We ran DFT (LDA) on t-HfO2:Sc (P42/nmc) with 6.25% Sc on the cation sublattice and 1.56% charge-compensating V_O on the O sublattice (film constrained in plane to the (111) net of the polar phase, biaxially strained by -2%, own lowest-energy orientation, alloy modeled by one Hf30Sc2O63 SQS) (remark: the same calculation in r2SCAN+rVV10 missed its lab check; the tetragonal cell is distorted, and is tetragonal only on average) and found that its ΔE relative to the polar Pca2_1 film is 15.9 meV per formula unit.
When polar orthorhombic (Pca21) Hf0.5Zr0.5O2 (clamped to the polar phase's (011) plane at 0% biaxial strain, in its own lowest orientation, one quasi-random Hf16Zr16O64 cell) is calculated with r2SCAN+rVV10 (remark: not checked against measurements), the ΔE relative to the polar Pca2_1 film is 0.0 meV per formula unit.